[optB88-vdW//rev-vdW-DF2] the reaction N2* → 2 N* on Ru(0001) precovered with 11.8 F per nm², 1.02 nm² cell (remark: the same calculation in rev-vdW-DF2 missed its lab check on clean surfaces' barriers): forward barrier Ea,fwd, referenced to the adsorbed reactant = 3.59 eV, reverse Ea relative to isolated adsorbed products = 3.39 eV, transition-state energy referenced to the vapor-phase reactant = 3.19 eV, transition-state energy relative to that on the clean surface, both referenced to the gas phase = 2.36 eV
[rev-vdW-DF2] BN(CH3)2* → N(CH3)2* + B* on Mo(321) (remark: this method missed its lab check): forward barrier Ea,fwd, referenced to the adsorbed reactant = 1.22 eV
[rev-vdW-DF2] SiH2Cl* → SiHCl* + H* on Rh(211) (remark: this method missed its lab check; a bond is so stretched that an adsorbate may be little more than its pieces): forward barrier Ea,fwd, referenced to the adsorbed reactant = 0.00 eV